Calculated properties

Within r2SCAN, Cu(IO3)2 (space group P21) is found to have a mean Bader basin volume (Cu) of 9.5 Å³, a mean Bader basin volume (I) of 16.3 Å³ and a mean Bader basin volume (O) of 15.0 Å³.
Within r2SCAN, InHf5 (space group Cmmm, no. 65) is found to have a shear modulus of 47.0 GPa, a Young's modulus of 123 GPa, a Poisson ratio of 0.31, a density of 12.7 g/cm³, a hydrostatic bulk modulus of 106 GPa and a universal anisotropy index of 2.3.
Within r2SCAN, Ni2Ge (space group Pmmn, no. 59) is found to have an elastic constant (C44) of 50.9 GPa, an elastic constant (C55) of 63.1 GPa and an elastic constant (C66) of 84.2 GPa.
ordered Hg0.5Cd0.5Se2C2N2 (space group I-4, no. 82) was studied in r2SCAN, where its energy above hull equals 392 meV/atom, its cohesive energy equals 4.13 eV/atom, its density equals 3.79 g/cm³ and its formation energy with spin-orbit coupling equals 0.240 eV/atom.
Within r2SCAN, PdZnF4 (space group C2/c, no. 15) is found to have a shear modulus of 33.2 GPa, a Young's modulus of 89.4 GPa, a Poisson ratio of 0.34, a density of 5.55 g/cm³, a hydrostatic bulk modulus of 93.9 GPa and a universal anisotropy index of 0.38.
Within HSE06, C6H18CoHgN4S5Sb2 (space group P-1, no. 2) is found to have a theoretical band gap of 2.79 eV.
Within r2SCAN, Ga3LiK2F12 (space group R-3m, no. 166) is found to have an electrons per atom (filled shells, K 3p) of 6.0, a band centre from the valence band top (filled shells, K 3p) of -10.14 eV, an electrons per atom (filled shells, Ga 4s) of 0.4, a band centre from the valence band top (filled shells, Ga 4s) of -5.22 eV, an electrons per atom (filled shells, Ga 4p) of 0.6 and a band centre from the valence band top (filled shells, Ga 4p) of -3.18 eV.
Rb3SrNi2F9 (space group P-3m1) was studied in r2SCAN+U, where its electron density of states mass equals 17 m_e, its effective density of conduction states at 300 K equals 1.8e+21 per cm³, its distance to the next conduction band of its spin equals 0.05 eV and its distance to the next valence band of its spin equals 0.00 eV.